DFT results

## Na4Ag2PSb [Amm2], Si substituting for Sb, 1 in 4
MACE-MPA-0 (machine-learned potential) results
substitution energy: 1.42 eV

## CaP4 [P21/c], neutral P vacancy (3-fold site), 30-atom cell, Ca-rich
r2SCAN results
formation energy: 1.07 eV

## CuPtSb (001) [Cmce], 9.7 Å thin film
PBEsol results
surface energy: 1.45 J/m2

## CaAg2GeSi (100) [I4mm], 8.5 Å thin film
HSE03 results
work function: 3.90 eV

## Cd3ZnS3Te [Cm], (010) surface, 6.2 Å film
HISS results
ionization energy: 6.67 eV

## Sc2FeIn (110) [P4/mmm], 6.7 Å thin film
PBEsol+SOC results
density of states within about 0.2 eV of the Fermi level: 1.430 states/eV per atom
largest spin moment on one atom: 2.387 μB
largest orbital moment on one atom, in size: 0.110 μB

## tantalum diarsenide [C2/m], neutral oxygen interstitial (O_i), 36-atom simulation cell
HISS+SOC results
calculated gap between filled and empty levels: 0.000 eV

## AlGeP (11-20) [P3m1], 9.8 Å thin film
HSEsol results
ionization energy: 5.41 eV

## ScZnIn2 (001) [Cmcm], 12.4 Å thin film
LDA results
remark: doubtful: it includes the strain energy of another functional's geometry
surface energy: 1.03 J/m2

## Ti2GeN [P63/mmc], Bi substituting for Ti, 6.25% Bi
r2SCAN results
density of states within about 0.4 eV of the Fermi level: 0.565 states/eV per atom

## Cd4Hg3Te7 [C2], substitutional selenium impurity at the tellurium site (Se_Te) (site 5 of 7), 1-in-14 replacement
vdW-DF-C09 results
remark: doubtful: it includes the strain energy of another functional's geometry
substitution energy: -0.43 eV

## BaCaIrGa [R3m]
r2SCAN results
density of states within about 0.2 eV of the Fermi level: 0.750 states/eV per atom
mean Fermi velocity: 2.739 10⁵ m/s

## YSc3Al4N8 [Cm]
HSE06 results
calculated widest gap near the Fermi level: 2.008 eV
calculated gap between filled and empty levels: 2.008 eV

## SrLaIr [P3m1], substitutional cerium impurity at the lanthanum site (Ce_La), 1-in-9 replacement
r2SCAN results
substitution energy: 0.20 eV

## Na2MoCl4F2 [C2/m]
r2SCAN results
formation energy: -1.97 eV/atom

## KYO2 [P63/mmc], (11-20) surface, 5.1 Å film
PBEsol results
electron affinity: 1.26 eV